First-principles data

PbO$_2$ (C2/m, no. 12), (001) face, 8.4 Å thick film by optB86b-vdW => VBM depth below vacuum 7.7 eV
AgInSeTe (Cc), (010) surface, 13.3 Å film by r2SCAN => VBM depth below vacuum 5.5 eV